HSE06 (partly with r2SCAN force constants) + T-matrix and Boltzmann transport gives N in an interstitial position in c-BP (+1 charge state, excluding phonon scattering by free carriers) (remark: the same calculation in r2SCAN missed its lab check on dopants that give free carriers; from a small supercell, whose images affect the defect strongly) a phonon thermal conductivity at 300 K and a defect density of 1 × 10¹⁷ cm⁻³ of 533 W/m-K, a lattice thermal conductivity at 300 K for a defect concentration of 1 × 10¹⁸ cm⁻³ of 511 W/m-K, a lattice thermal conductivity κl (300 K, 1e19 defects/cm³) of 397 W/m-K, a phonon thermal conductivity at 300 K and a defect density of 1 × 10²⁰ cm⁻³ of 200 W/m-K and a lattice thermal conductivity κL (300 K, 1e21 defects/cm³) of 73.5 W/m-K.
PBEsol (partly with r2SCAN force constants) + T-matrix and Boltzmann transport gives Pt on Si's site in 3C-SiC (F-43m) (charge +2, no free-carrier scattering, 1e20 defects/cm³) (remark: the same calculation in r2SCAN missed its lab check on dopants that give free carriers; from a small supercell, whose images affect the defect strongly) a lattice thermal conductivity κL at 300 K in the mass-only approximation for defect scattering of 162 W/m-K.
PBEsol (partly with r2SCAN force constants) + T-matrix and Boltzmann transport gives As on O's site in α-Al2O3 (R-3c) (charge +5, As relaxed off the site, like an interstitial beside a vacancy, no free-carrier scattering, 1e20 defects/cm³, averaged over directions) (remark: the same calculation in r2SCAN missed its lab check on dopants that give free carriers; rough, as an atom is too loosely held to be harmonic) a lattice thermal conductivity κL at 300 K in the mass-only approximation for defect scattering of 30.5 W/m-K.
PBEsol (partly with r2SCAN force constants) + T-matrix and Boltzmann transport predicts that magnesium vacancies in MgO (-2 charge state, excluding phonon scattering by free carriers) (remark: the same calculation in r2SCAN missed its lab check on dopants that give free carriers; the defect's scattering is probably a little low; the change in the bonds probably reaches beyond the atoms calculated; a lower structure may have been missed; this charge state may not be the stable one) has a phonon thermal conductivity at 300 K and a defect density of 1 × 10¹⁷ cm⁻³ of 54.2 W/m-K, a lattice thermal conductivity at 300 K for a defect concentration of 1 × 10¹⁸ cm⁻³ of 54.0 W/m-K, a lattice thermal conductivity κl (300 K, 1e19 defects/cm³) of 52.3 W/m-K, a phonon thermal conductivity at 300 K and a defect density of 1 × 10²⁰ cm⁻³ of 41.8 W/m-K and a lattice thermal conductivity κL (300 K, 1e21 defects/cm³) of 21.6 W/m-K.
PBEsol (partly with r2SCAN force constants) + T-matrix and Boltzmann transport predicts that In at the Ge position in zincblende Ge0.5Si0.5 (ordered structure, -1 charge state, defect concentration 1×10²⁰ cm⁻³, electron-phonon scattering neglected) (remark: the same calculation in r2SCAN missed its lab check on dopants that give free carriers; the real, disordered material conducts heat much less well) has a lattice thermal conductivity κL at 300 K in the mass-only approximation for defect scattering of 77.3 W/m-K and a lattice thermal conductivity at 300 K with defect scattering from force-constant changes only of 76.8 W/m-K.
r2SCAN + T-matrix and Boltzmann transport gives O on P's site in zinc-blende InP (F-43m) (charge -1, no free-carrier scattering, 1e20 defects/cm³) (remark: this method missed its lab check on dopants that give free carriers) a lattice thermal conductivity κL at 300 K in the mass-only approximation for defect scattering of 61.8 W/m-K.
PBEsol (partly with r2SCAN force constants) + T-matrix and Boltzmann transport predicts that In at a substitutional site in cubic diamond (C) (-1 charge state, excluding phonon scattering by free carriers) (remark: the same calculation in r2SCAN missed its lab check on dopants that give free carriers; rough, as it's largely extrapolated to long waves; from a small supercell, whose images affect the defect strongly) has a lattice thermal conductivity κL (300 K, 1e21 defects/cm³) of 113 W/m-K.
PBEsol (partly with r2SCAN force constants) + T-matrix and Boltzmann transport predicts that Br at the As position in GaAs (charge +2, defect conc. 1E20 cm-3, w/o free-carrier scattering) (remark: the same calculation in r2SCAN missed its lab check on dopants that give free carriers; the defect's scattering is probably a little low) has a κL (300 K, boundary MFP 20 nm) of 4.92 W/m-K, a κL (300 K, boundary MFP 100 nm) of 9.07 W/m-K and a κL (300 K, boundary MFP 1000 nm) of 15.1 W/m-K.